| formula | symmetry | system | method | density of states within about 0.4 eV of the Fermi energy [states/eV per atom] |
|---|---|---|---|---|
| NbMo3S6Se2 | Pm | substitutional arsenic on the selenium site (next to 1 Mo and 2 Nb), 1/4 substitution | HSE06+D3(BJ) | 0.179 |